Calculations on the aqueous cleavage of the Si-H bond of Si(OH)-H on an edge of a ten-atom cage cut from silicon and capped with H, as on a (100) face (a cluster model of silicon) by F⁻ (3 further explicit waters, etchant at 1 mol/L, associative path) with LC-ωPBE-D3(BJ)/SMD//B3LYP-D4 (remark: this method missed its lab check) yield a complexation free energy at 25 °C (reactant complex minus separated reactants) of 20.4 kJ mol⁻¹, a Gibbs free energy of the intermediate (adduct) relative to the separated reactants at 25 °C of 44.9 kJ mol⁻¹, a G(TS2) − G(separated reactants) for Si–H cleavage with 2 H transfers at 25 °C of 92.8 kJ mol⁻¹ and a G_rel of the product complex (25 °C, reference: infinitely separated reactants) of -32.9 kJ mol⁻¹. With r2SCAN+rVV10//rev-vdW-DF2, we obtain for breakdown of CCCC already adsorbed on Al-terminated RuAl(100) into CCC* and adsorbed C (remark: not checked against measurements) a ΔE_rxn (species adsorbed separately) of 1.22 eV. Calculations on H-decorated O vacancy near the interface of amorphous SiO2 on amorphous InGaZnO4 (interface model 2) (a-SiO2 side of interface 1, d = 1.7 Å) with HSE06 (remark: one site in one model; includes a wider rearrangement of the stack; the passivant doesn't stay bonded at the defect; not checked against measurements) yield a detachment energy of hydrogen as a free atom, with the charge state staying at +2 of 3.15 eV. With r²SCAN, we obtain for A15 Nb3Al (remark: not checked against measurements; the lattice has imaginary phonons at 295 K in one or more functionals) an Al s-orbital share of the PDOS at EF of 1 %, a percentage Al p character of the projected density of states at the Fermi level of 8 %, an Al-d fraction of the projected DOS at the Fermi energy of 1 %, a Nb s-orbital share of the PDOS at EF of 5 %, a percentage Nb p character of the projected density of states at the Fermi level of 4 % and a Nb-d fraction of the projected DOS at the Fermi energy of 82 %. With rev-vdW-DF2, we obtain for the elementary step CH3C(CH)O* + O* → CH3C(C)O* + OH* on Ru(10-15) (remark: not checked against measurements) a ΔE_rxn (species adsorbed separately) of -0.43 eV. With RPBE//r2SCAN+rVV10, we obtain for the reaction SiHCl3(g) → SiHCl2* + Cl* (dissociative adsorption) at the two atoms of one dimer (bare Ge and bare Ge) on chlorine-passivated (2×1) reconstruction of the germanium (001) surface, outside the reaction site (2.56 nm² simulation cell) (remark: not checked against measurements) an adsorption energy before reaction (negative if bound) of 0.14 eV and an E_rxn (product vs. separated reactants) of -0.04 eV. With LAK on r2SCAN geometries, we obtain for an O atom (bonded to 1 In, 1 Ga and 2 Zn; 3.74 Å from the defect) at interstitial H (charge +1; as a hydroxyl; nearest metals Zn at 2.5 Å, In at 2.6 Å, Ga at 2.9 Å, Zn at 2.9 Å and Zn at 3.1 Å) in a-InGaZnO4 obtained at a quenching rate of 3 K ps⁻¹ (remark: such values missed their lab check; a learned potential made the glass; includes a lasting rearrangement of the glass) a ¹⁷O quadrupolar coupling constant C_Q of -1.58 MHz. With r2SCAN+rVV10, we obtain for HfO2:Pb (Pca2₁, 3.12% cation-site substitution, 1.56% of O sites vacant for charge balance) (fully relaxed (zero stress), one Hf31PbO63 SQS realization, single ferroelectric domain, Voigt axes 1 ∥ long lattice vector and 3 ∥ P counted from fluorite) a frozen-ion piezoelectric constant e33 of 0.62 C m⁻², a relaxed-ion minus clamped-ion piezoelectric constant e33 of -1.95 C m⁻² and a clamped-ion elastic stiffness constant c33 of 440 GPa. With HSE06, we obtain for wz-ZnO:Li,Sc with 8.33% Li and 8.33% Sc as percentages of all cation sites (σ = 0, single SQS configuration, Zn40Li4Sc4O48) (remark: not checked against measurements) a cell parameter a of 3.274 angstrom and a c-axis lattice parameter of 5.178 angstrom. Calculations on Cl replacing one Se atom in an isolated Janus WSSe monolayer of 2H type with r2SCAN+rVV10 (remark: such values missed their lab check) yield a (+/0) CTL above the VBM of 1.20 eV, a (+/0) CTL below the CBM of 0.65 eV, a vacuum-aligned ε(+1/0) of -4.47 eV, a (0/-) CTL above the VBM of 1.97 eV, a (0/-) CTL below the CBM of -0.12 eV and a vacuum-aligned ε(0/-1) of -3.70 eV. Calculations on the gas-phase dissociative electron attachment e⁻ + PCl2(NHtBu) → PCl2⁻ + NHtBu with PBE0-D3(BJ)//ωB97X-D3(BJ) (remark: not checked against measurements) yield a thermochemical threshold Eth(0 K) of 1.71 eV. Calculations on a free-standing (11-20) film of 5 cation layers cut from hexagonal (P-3m1) La2O3 (indexed on a 3.9 × 3.9 × 6.1 Å cell, bare) with HSE06 on r2SCAN+rVV10 geometries (remark: not checked against measurements) yield a γ_surf (mean of both faces) of 1.0 J/m2, an energy relative to the bulk hexagonal (P-3m1) phase of 538.5 meV per cation and an absolute vacuum-level difference between the two surfaces of 0.00 eV.